Relaxed structures from a DFT study of these cases:
- interstitial C in LuSi (Cmcm)
- interstitial C next to a vacancy of Lu in LuSi (Cmcm)
- C on Si's site in LuSi (Cmcm)

They can include metastable forms and reference structures, such as a clean host or a free molecule. Learned potentials proposed many of the starting structures, and made any amorphous part.

A periodic cell (CLu96Si95), relaxed in r2SCAN:
192
Lattice="16.5366 0 0 -8.2683 10.233 -11.2489 -8.2683 10.233 11.2489" pbc="T T T"
Si -6.204 9.431 -10.316
Si -2.064 9.431 -10.316
Si 2.071 9.421 -10.305
Si 6.197 9.421 -10.305
Lu -4.134 8.807 -8.46
Lu 0 8.794 -8.437
Lu 4.134 8.787 -8.422
Lu 8.269 8.794 -8.437
Si -6.203 11.042 -8.443
Si -2.065 11.042 -8.443
Si 2.064 11.03 -8.43
Si 6.204 11.03 -8.43
Lu 2.058 6.548 -6.555
Lu 6.21 6.548 -6.555
Lu -2.082 6.561 -6.56
Lu 10.35 6.561 -6.56
Si -6.203 9.439 -6.57
Si -2.065 9.439 -6.57
Si 2.064 9.424 -6.556
Si 6.204 9.424 -6.556
Lu -8.267 11.674 -6.563
Lu -4.134 11.677 -6.57
Lu -0.001 11.674 -6.563
Lu 4.134 11.667 -6.562
Si -0.015 5.924 -4.683
Si 4.134 5.922 -4.684
Si 8.283 5.924 -4.683
Si -4.134 5.999 -4.722
Lu -4.134 8.817 -4.698
Lu -0.004 8.798 -4.69
Lu 4.134 8.796 -4.686
Lu 8.273 8.798 -4.69
Si -6.201 11.044 -4.69
Si -2.068 11.044 -4.69
Si 2.065 11.037 -4.686
Si 6.204 11.037 -4.686
Lu -10.334 13.914 -4.688
Lu -6.199 13.92 -4.691
Lu -2.07 13.92 -4.691
Lu 2.065 13.914 -4.688
Si -12.402 16.153 -4.69
Si -8.265 16.161 -4.688
Si -4.134 16.162 -4.692
Si -0.003 16.161 -4.688
Si -0.028 4.314 -2.811
Si 4.134 4.313 -2.814
Si 8.296 4.314 -2.811
Lu 2.058 6.55 -2.812
Lu 6.21 6.55 -2.812
Lu -2.079 6.558 -2.824
Lu 10.347 6.558 -2.824
Si -6.201 9.427 -2.816
Si -2.067 9.427 -2.816
Si 2.065 9.427 -2.812
Si 6.204 9.427 -2.812
Lu -8.264 11.67 -2.811
Lu -4.134 11.668 -2.81
Lu -0.005 11.67 -2.811
Lu 4.134 11.668 -2.811
Si -8.264 14.546 -2.815
Si -4.134 14.547 -2.812
Si -0.004 14.546 -2.815
Si 4.134 14.546 -2.817
Lu -10.333 16.787 -2.812
Lu -6.196 16.792 -2.811
Lu -2.072 16.792 -2.811
Lu 2.065 16.787 -2.812
C 12.402 4.018 -2.379
Si -4.134 5.679 -1.091
Lu -2.144 3.656 -0.994
Lu 10.412 3.656 -0.994
Lu -4.134 8.736 -0.953
Lu 2.063 3.679 -0.941
Lu 6.206 3.679 -0.941
Si -0.011 5.915 -0.942
Si 4.134 5.921 -0.941
Si 8.279 5.915 -0.942
Lu -0.005 8.788 -0.938
Lu 4.134 8.795 -0.937
Lu 8.273 8.788 -0.938
Si -6.196 11.026 -0.935
Si -2.073 11.026 -0.935
Si 2.064 11.034 -0.938
Si 6.204 11.034 -0.938
Lu -10.333 13.912 -0.945
Lu -6.199 13.907 -0.935
Lu -2.069 13.907 -0.935
Lu 2.065 13.912 -0.945
Si -4.134 16.15 -0.929
Si -12.402 16.151 -0.941
Si -8.265 16.153 -0.935
Si -0.004 16.153 -0.935
Lu -12.402 19.032 -0.938
Lu -8.262 19.03 -0.938
Lu -4.134 19.032 -0.936
Lu -0.006 19.03 -0.938
Lu -0.004 1.434 0.936
Lu 4.134 1.439 0.931
Lu 8.273 1.434 0.936
Si -0.021 4.305 0.92
Si 4.134 4.313 0.932
Si 8.29 4.305 0.92
Lu -2.095 6.524 0.895
Lu 10.363 6.524 0.895
Lu 2.06 6.55 0.93
Lu 6.208 6.55 0.93
Si -6.196 9.412 0.933
Si -2.072 9.412 0.933
Si 2.065 9.426 0.939
Si 6.203 9.426 0.939
Lu -8.267 11.665 0.938
Lu -4.134 11.658 0.938
Lu -0.001 11.665 0.938
Lu 4.134 11.671 0.933
Si -8.271 14.541 0.941
Si -4.134 14.536 0.949
Si 0.003 14.541 0.941
Si 4.134 14.549 0.926
Lu -10.332 16.788 0.933
Lu -6.202 16.779 0.946
Lu -2.066 16.779 0.946
Lu 2.064 16.788 0.933
Lu 12.402 1.413 0.978
Si 12.402 4.306 0.971
Lu -2.064 3.673 2.816
Lu 2.06 3.684 2.803
Lu 6.208 3.684 2.803
Lu 10.332 3.673 2.816
Si -4.134 5.922 2.805
Si -0.012 5.919 2.797
Si 4.134 5.926 2.804
Si 8.28 5.919 2.797
Lu -4.134 8.789 2.805
Lu -0.001 8.795 2.815
Lu 4.134 8.802 2.814
Lu 8.269 8.795 2.815
Si -6.205 11.031 2.814
Si -2.063 11.031 2.814
Si 2.07 11.04 2.814
Si 6.198 11.04 2.814
Lu -10.344 13.913 2.813
Lu -6.214 13.909 2.829
Lu -2.054 13.909 2.829
Lu 2.075 13.913 2.813
Si -8.277 16.145 2.823
Si -4.134 16.147 2.821
Si 0.009 16.145 2.823
Si -12.402 16.157 2.79
Si 0 4.319 4.682
Si 4.134 4.32 4.678
Si 8.268 4.319 4.682
Si 12.402 4.31 4.684
Lu -2.066 6.555 4.688
Lu 2.065 6.562 4.68
Lu 6.203 6.562 4.68
Lu 10.335 6.555 4.688
Si -6.203 9.429 4.689
Si -2.065 9.429 4.689
Si 2.074 9.445 4.695
Si 6.194 9.445 4.695
Lu -8.282 11.677 4.698
Lu -4.134 11.668 4.688
Lu 0.014 11.677 4.698
Lu 4.134 11.692 4.696
Si -8.307 14.538 4.717
Si -4.134 14.542 4.694
Si 0.039 14.538 4.717
Si 4.134 14.566 4.689
Lu -4.134 8.797 6.564
Lu 0.007 8.807 6.565
Lu 4.134 8.812 6.57
Lu 8.261 8.807 6.565
Si -6.206 11.041 6.563
Si -2.063 11.041 6.563
Si 2.085 11.069 6.582
Si 6.184 11.069 6.582
Lu -6.208 13.915 6.564
Lu -2.06 13.915 6.564
Lu -10.469 13.959 6.681
Lu 2.2 13.959 6.681
Si -6.204 9.432 8.437
Si -2.064 9.432 8.437
Si 2.078 9.44 8.439
Si 6.19 9.44 8.439
Lu -8.275 11.676 8.441
Lu -4.134 11.671 8.437
Lu 0.007 11.676 8.441
Lu 4.134 11.799 8.474
Si -6.205 11.039 10.309
Si -2.063 11.039 10.309
Si 2.075 11.027 10.32
Si 6.193 11.027 10.32

A periodic cell (CLu96Si95), relaxed in r2SCAN:
192
Lattice="16.5366 0 0 -8.2683 10.233 -11.2489 -8.2683 10.233 11.2489" pbc="T T T"
Si -6.2 9.426 -10.309
Si -2.068 9.426 -10.309
Si 2.067 9.433 -10.313
Si 6.201 9.433 -10.313
Lu -4.134 8.789 -8.419
Lu -0.004 8.793 -8.433
Lu 4.134 8.796 -8.438
Lu 8.272 8.793 -8.433
Si -6.204 11.033 -8.437
Si -2.064 11.033 -8.437
Si 2.067 11.036 -8.439
Si 6.201 11.036 -8.439
Lu 2.062 6.55 -6.557
Lu 6.206 6.55 -6.557
Si -6.201 9.422 -6.555
Si -2.068 9.422 -6.555
Si 2.067 9.426 -6.563
Si 6.201 9.426 -6.563
Lu -8.27 11.67 -6.565
Lu -4.134 11.666 -6.563
Lu 0.001 11.67 -6.565
Lu 4.134 11.67 -6.562
Lu -2.089 6.534 -6.502
Lu 10.357 6.534 -6.502
Si 0.002 5.92 -4.677
Si 4.134 5.92 -4.687
Si 8.266 5.92 -4.677
Lu -4.134 8.773 -4.675
Lu 0.004 8.799 -4.687
Lu 4.134 8.798 -4.688
Lu 8.264 8.799 -4.687
Si -6.201 11.039 -4.689
Si -2.067 11.039 -4.689
Si 2.067 11.038 -4.688
Si 6.201 11.038 -4.688
Lu -10.338 13.915 -4.691
Lu -6.203 13.916 -4.692
Lu -2.065 13.916 -4.692
Lu 2.07 13.915 -4.691
Si -12.402 16.154 -4.694
Si -8.272 16.158 -4.694
Si -4.134 16.156 -4.694
Si 0.004 16.158 -4.694
Si -4.134 5.826 -4.512
Si -0.006 4.317 -2.812
Si 4.134 4.313 -2.812
Si 8.275 4.317 -2.812
C 12.402 4.594 -2.812
Lu -2.048 6.578 -2.812
Lu 2.069 6.554 -2.812
Lu 6.199 6.554 -2.812
Lu 10.317 6.578 -2.812
Si -6.205 9.438 -2.812
Si -2.063 9.438 -2.812
Si 2.069 9.432 -2.812
Si 6.199 9.432 -2.812
Lu -8.268 11.674 -2.812
Lu -4.134 11.668 -2.812
Lu 0 11.674 -2.812
Lu 4.134 11.671 -2.812
Si -8.27 14.549 -2.812
Si -4.134 14.548 -2.812
Si 0.001 14.549 -2.812
Si 4.134 14.545 -2.812
Lu -10.336 16.786 -2.812
Lu -6.202 16.792 -2.812
Lu -2.067 16.792 -2.812
Lu 2.068 16.786 -2.812
Si -4.134 5.826 -1.112
Lu -2.142 3.699 -1.04
Lu 10.41 3.699 -1.04
Lu 2.067 3.679 -0.94
Lu 6.201 3.679 -0.94
Si 0.002 5.92 -0.948
Si 4.134 5.92 -0.938
Si 8.266 5.92 -0.948
Lu -4.134 8.773 -0.95
Lu 0.004 8.799 -0.938
Lu 4.134 8.798 -0.937
Lu 8.264 8.799 -0.938
Si -6.201 11.039 -0.936
Si -2.067 11.039 -0.936
Si 2.067 11.038 -0.936
Si 6.201 11.038 -0.936
Lu -10.338 13.915 -0.933
Lu -6.203 13.916 -0.932
Lu -2.065 13.916 -0.932
Lu 2.07 13.915 -0.933
Si -12.402 16.154 -0.93
Si -8.272 16.158 -0.931
Si -4.134 16.156 -0.93
Si 0.004 16.158 -0.931
Lu -12.402 19.031 -0.943
Lu -8.266 19.035 -0.937
Lu -4.134 19.034 -0.937
Lu -0.003 19.035 -0.937
Lu -0.006 1.437 0.93
Lu 4.134 1.433 0.939
Lu 8.275 1.437 0.93
Lu 12.402 1.433 0.929
Si -0.026 4.304 0.907
Si 4.134 4.31 0.934
Si 8.294 4.304 0.907
Si 12.402 4.277 0.887
Lu -2.089 6.534 0.878
Lu 2.062 6.55 0.933
Lu 6.206 6.55 0.933
Lu 10.357 6.534 0.878
Si -6.201 9.422 0.93
Si -2.068 9.422 0.93
Si 2.067 9.426 0.938
Si 6.201 9.426 0.938
Lu -8.27 11.67 0.941
Lu -4.134 11.666 0.938
Lu 0.001 11.67 0.941
Lu 4.134 11.67 0.938
Si -8.276 14.547 0.949
Si -4.134 14.543 0.947
Si 0.008 14.547 0.949
Lu -6.207 16.785 0.95
Lu -2.061 16.785 0.95
Si 4.134 14.548 0.952
Lu -10.342 16.786 0.953
Lu 2.074 16.786 0.953
Lu -2.076 3.678 2.793
Lu 2.056 3.678 2.799
Lu 6.213 3.678 2.799
Lu 10.344 3.678 2.793
Si -4.134 5.925 2.769
Si -0.015 5.915 2.789
Si 4.134 5.919 2.805
Si 8.283 5.915 2.789
Lu -4.134 8.789 2.795
Lu -0.004 8.793 2.808
Lu 4.134 8.796 2.813
Lu 8.272 8.793 2.808
Si -6.204 11.033 2.812
Si -2.064 11.033 2.812
Si 2.067 11.036 2.815
Si 6.201 11.036 2.815
Lu -10.344 13.911 2.831
Lu -6.213 13.911 2.826
Lu -2.056 13.911 2.826
Lu 2.076 13.911 2.831
Si -8.283 16.148 2.835
Si 0.015 16.148 2.835
Si -4.134 16.152 2.819
Si -12.402 16.158 2.856
Si -0.008 4.314 4.676
Si 4.134 4.31 4.677
Si 8.276 4.314 4.676
Si 12.402 4.315 4.672
Lu -2.074 6.553 4.672
Lu 2.061 6.552 4.675
Lu 6.207 6.552 4.675
Lu 10.342 6.553 4.672
Si -6.2 9.426 4.685
Si -2.068 9.426 4.685
Si 2.067 9.433 4.689
Si 6.201 9.433 4.689
Lu -8.275 11.67 4.694
Lu -4.134 11.666 4.686
Lu 0.006 11.67 4.694
Lu 4.134 11.666 4.696
Si -8.294 14.537 4.718
Si -4.134 14.543 4.691
Si 0.026 14.537 4.718
Si 4.134 14.51 4.738
Lu -4.134 8.798 6.567
Lu 0.003 8.802 6.562
Lu 4.134 8.801 6.561
Lu 8.266 8.802 6.562
Si -6.203 11.037 6.562
Si -2.065 11.037 6.562
Si 2.076 11.053 6.567
Si 6.192 11.053 6.567
Lu -6.201 13.911 6.564
Lu -2.067 13.911 6.564
Lu -10.41 13.932 6.665
Lu 2.142 13.932 6.665
Si -6.203 9.431 8.437
Si -2.065 9.431 8.437
Si 2.077 9.439 8.437
Si 6.191 9.439 8.437
Lu -8.275 11.679 8.437
Lu -4.134 11.672 8.437
Lu 0.007 11.679 8.437
Lu 4.134 11.726 8.437
Si -6.203 11.037 10.311
Si -2.065 11.037 10.311
Si 2.076 11.053 10.306
Si 6.192 11.053 10.306

A periodic cell (CLu96Si95), relaxed in r2SCAN:
192
Lattice="16.5366 0 0 -8.2683 10.233 -11.2489 -8.2683 10.233 11.2489" pbc="T T T"
Si -6.206 9.434 -10.318
Si -2.063 9.434 -10.318
Si 2.074 9.431 -10.31
Si 6.194 9.431 -10.31
Lu -4.134 8.807 -8.462
Lu 0.001 8.797 -8.442
Lu 4.134 8.792 -8.426
Lu 8.268 8.797 -8.442
Si -6.207 11.042 -8.446
Si -2.061 11.042 -8.446
Si 2.068 11.034 -8.434
Si 6.2 11.034 -8.434
Lu -2.08 6.558 -6.562
Lu 10.349 6.558 -6.562
Si -6.201 9.437 -6.572
Si -2.067 9.437 -6.572
Si 2.064 9.422 -6.558
Si 6.205 9.422 -6.558
Lu -8.268 11.671 -6.563
Lu -4.134 11.673 -6.573
Lu 0 11.671 -6.563
Lu 4.134 11.668 -6.561
Lu 2.053 6.548 -6.549
Lu 6.215 6.548 -6.549
Si -0.031 5.919 -4.68
Si 4.134 5.922 -4.68
Si 8.3 5.919 -4.68
Si -4.134 5.976 -4.745
Lu -4.134 8.804 -4.692
Lu -0.009 8.794 -4.688
Lu 4.134 8.795 -4.686
Lu 8.278 8.794 -4.688
Si -6.199 11.04 -4.692
Si -2.069 11.04 -4.692
Si 2.064 11.034 -4.686
Si 6.205 11.034 -4.686
Lu -10.332 13.912 -4.681
Lu -6.198 13.914 -4.693
Lu -2.07 13.914 -4.693
Lu 2.064 13.912 -4.681
Si -4.134 16.149 -4.696
Si -12.402 16.151 -4.685
Si -8.264 16.154 -4.688
Si -0.005 16.154 -4.688
C 12.402 3.793 -2.812
Si -0.057 4.312 -2.812
Si 4.134 4.313 -2.812
Si 8.326 4.312 -2.812
Lu 2.048 6.547 -2.812
Lu 6.22 6.547 -2.812
Lu -2.118 6.551 -2.812
Lu 10.386 6.551 -2.812
Si -6.2 9.429 -2.812
Si -2.068 9.429 -2.812
Si 2.062 9.426 -2.812
Si 6.206 9.426 -2.812
Lu -8.264 11.67 -2.812
Lu -4.134 11.673 -2.812
Lu -0.004 11.67 -2.812
Lu 4.134 11.669 -2.812
Si -8.263 14.545 -2.812
Si -4.134 14.544 -2.812
Si -0.006 14.545 -2.812
Si 4.134 14.548 -2.812
Lu -10.333 16.787 -2.812
Lu -6.196 16.783 -2.812
Lu -2.072 16.783 -2.812
Lu 2.064 16.787 -2.812
Lu -2.258 3.694 -1.078
Lu 10.526 3.694 -1.078
Lu 2.054 3.682 -0.944
Lu 6.215 3.682 -0.944
Si -0.031 5.919 -0.945
Si 4.134 5.922 -0.945
Si 8.3 5.919 -0.945
Si -4.134 5.976 -0.88
Lu -4.134 8.804 -0.932
Lu -0.009 8.794 -0.936
Lu 4.134 8.795 -0.938
Lu 8.278 8.794 -0.936
Si -6.199 11.04 -0.933
Si -2.069 11.04 -0.933
Si 2.064 11.034 -0.938
Si 6.205 11.034 -0.938
Lu -10.332 13.912 -0.943
Lu -6.198 13.914 -0.932
Lu -2.07 13.914 -0.932
Lu 2.064 13.912 -0.943
Si -4.134 16.149 -0.928
Si -12.402 16.151 -0.94
Si -8.264 16.154 -0.936
Si -0.005 16.154 -0.936
Lu -12.402 19.033 -0.938
Lu -8.263 19.031 -0.939
Lu -4.134 19.024 -0.936
Lu -0.005 19.031 -0.939
Lu -0.016 1.441 0.927
Lu 4.134 1.441 0.927
Lu 8.284 1.441 0.927
Si -0.05 4.304 0.903
Si 4.134 4.312 0.925
Si 8.318 4.304 0.903
Lu 2.053 6.548 0.924
Lu 6.215 6.548 0.924
Lu -2.08 6.558 0.938
Lu 10.349 6.558 0.938
Si -6.201 9.437 0.947
Si -2.067 9.437 0.947
Si 2.064 9.422 0.933
Si 6.205 9.422 0.933
Lu -8.268 11.671 0.939
Lu -4.134 11.673 0.948
Lu 0 11.671 0.939
Lu 4.134 11.668 0.937
Si -8.269 14.546 0.941
Si 0.001 14.546 0.941
Si 4.134 14.545 0.926
Lu -10.33 16.789 0.929
Lu -6.202 16.785 0.947
Lu -2.067 16.785 0.947
Lu 2.062 16.789 0.929
Lu 12.402 1.434 0.962
Si 12.402 4.34 0.965
Si -4.134 14.545 0.955
Lu -2.07 3.676 2.82
Lu 2.052 3.682 2.791
Lu 6.216 3.682 2.791
Lu 10.339 3.676 2.82
Si -4.134 5.923 2.842
Si -0.01 5.913 2.8
Si 4.134 5.92 2.798
Si 8.278 5.913 2.8
Lu -4.134 8.807 2.838
Lu 0.001 8.797 2.817
Lu 4.134 8.792 2.802
Lu 8.268 8.797 2.817
Si -6.207 11.042 2.822
Si -2.061 11.042 2.822
Si 2.068 11.034 2.81
Si 6.2 11.034 2.81
Lu -10.339 13.909 2.804
Lu -6.216 13.915 2.834
Lu -2.052 13.915 2.834
Lu 2.07 13.909 2.804
Si -8.278 16.146 2.824
Si 0.01 16.146 2.824
Si -12.402 16.156 2.782
Si -4.134 16.153 2.827
Si -0.001 4.313 4.684
Si 4.134 4.312 4.67
Si 8.269 4.313 4.684
Si 12.402 4.312 4.698
Lu -2.062 6.556 4.696
Lu 2.067 6.552 4.678
Lu 6.202 6.552 4.678
Lu 10.33 6.556 4.696
Si -6.206 9.434 4.694
Si -2.063 9.434 4.694
Si 2.074 9.431 4.685
Si 6.194 9.431 4.685
Lu -8.284 11.674 4.697
Lu -4.134 11.674 4.698
Lu 0.016 11.674 4.697
Lu 4.134 11.667 4.662
Si -8.318 14.537 4.722
Si -4.134 14.545 4.699
Si 0.05 14.537 4.722
Si 4.134 14.573 4.659
Lu -4.134 8.8 6.562
Lu 0.005 8.798 6.563
Lu 4.134 8.791 6.561
Lu 8.263 8.798 6.563
Si -6.209 11.043 6.566
Si -2.059 11.043 6.566
Si 2.077 11.034 6.563
Si 6.191 11.034 6.563
Lu -6.215 13.915 6.568
Lu -2.054 13.915 6.568
Lu -10.526 13.927 6.702
Lu 2.258 13.927 6.702
Si -6.205 9.432 8.437
Si -2.063 9.432 8.437
Si 2.073 9.42 8.437
Si 6.196 9.42 8.437
Lu -8.284 11.672 8.437
Lu -4.134 11.673 8.437
Lu 0.015 11.672 8.437
Lu 4.134 11.688 8.437
Si -6.209 11.043 10.307
Si -2.059 11.043 10.307
Si 2.077 11.034 10.311
Si 6.191 11.034 10.311
